Calculated properties

| Compound | Symmetry | System | Method | Remark | Result | measured |
|---|---|---|---|---|---|---|
| trigonal Cr<sub>2</sub>SeTe | P-3m1, No. 164 | - | DFT-PBEsol | - | net magnetization 1.93 Bohr magnetons per atom | - |
| cubic cadmium zinc gallium oxide (CdZnGa<sub>4</sub>O<sub>8</sub>) | F-43m, No. 216 | - | DFT-PBEsol | - | calculated lowest direct bandgap 2.017 eV | - |
| trigonal cadmium zinc telluride (Cd<sub>2</sub>ZnTe<sub>3</sub>) | P3m1, No. 156 | -3.6% biaxial strain in the (0001) plane, other dimensions held | HSE06@PBE | - | calculated lowest direct bandgap 1.423 eV | - |
| hexagonal cadmium sulfide (CdS) | P6<sub>3</sub>mc, No. 186 | on the lattice of CdSe | RPBE | - | calculated lowest direct bandgap 1.095 eV | unstrained CdS (P63mc): band gap 2.42 eV (bulk) |
| monoclinic CsRbGe<sub>2</sub>Br<sub>6</sub> | Pm, No. 6 | - | DFT-PBEsol | - | calculated lowest direct bandgap 3.045 eV | - |
| rhombohedral scandium indium gallium selenide (Sc<sub>2</sub>InGaSe<sub>6</sub>) | R3, No. 146 | - | MS2 | - | harmonic average of the effective mass of holes over crystal directions 1.354 m_0 | - |
| WSSe | - | freestanding sheet, +3% uniaxial strain in its plane, at right angles to a shortest lattice vector | DFT (LDA) | - | electron effective mass 0.35 m_0 | - |
| tetragonal tantalum chromium carbide (TaCrC<sub>2</sub>) | P4/mmm, No. 123 | - | PET-OMat-S (machine-learned potential) | - | average volume per atom 10.3 Å³ per atom | - |
| Fe3CoPt3Ni5 | Pmmm | +1.5% shear strain between [001] and [100] | DFT-PBEsol | - | calculated band gap 0.00 eV | - |
| monoclinic hafnium vanadium sulfide (Hf<sub>2</sub>VS<sub>6</sub>) | C2/m, No. 12 | +3.6% biaxial strain in the (010) plane | PBE+D3(BJ) | - | unit-cell parameter a 13.37 Å; unit-cell parameter b 3.454 Å; c-axis lattice parameter 8.556 Å; density 5.235 g/cm^3; mean nearest-neighbour distance 2.462 Å; shortest V–X distance (X in the first shell) 2.406 Å | - |
| trigonal InGa<sub>3</sub>TeSe<sub>3</sub> | P3m1, No. 156 | +2.4% shear strain between [1-100] and [11-20] | PBE+D3 | doubtful: the gap is so narrow that the bands may be inverted | electron effective mass 0.06 m_0 | - |
| AgP2BiSe6 | - | sheet, +1.5% biaxial strain in its plane | DFT-PBE | - | mean nearest-neighbour distance 2.362 Å; geometric thickness (center to center of the outermost atoms) 3.562 Å; shortest Se–X distance (X in the first shell) 2.214 Å; distance from Se to its farthest first-shell neighbor 2.217 Å | - |
| lead bismuth selenide (PbBi<sub>2</sub>Se<sub>4</sub>) | - | freestanding sheet, +3% uniaxial strain in its plane, at right angles to a shortest lattice vector, other dimensions held | WC | - | energy relative to the unstrained structure 5.281 meV atom⁻¹; 2D uniaxial stress σ (positive in tension) 2.549 N/m | - |
| trigonal barium lanthanum iron oxide (Ba<sub>2</sub>LaFe<sub>3</sub>O<sub>9</sub>) | P-3m1, No. 164 | +1% uniaxial strain along [11-20] | DFT (LDA) | - | mean lateral strain ε<sub>lat</sub> -0.247 % | - |
| orthorhombic indium gallium phosphide (InGa<sub>3</sub>P<sub>4</sub>) | Amm2, No. 38 | - | GFN1-xTB (tight binding) | - | average volume per atom 23.2 Å³ per atom | - |
| orthorhombic potassium sodium chromium oxide (K<sub>4</sub>NaCrO<sub>4</sub>) | Pmmn, No. 59 | - | PBE+U | - | net magnetization 0.30 Bohr magnetons per atom | - |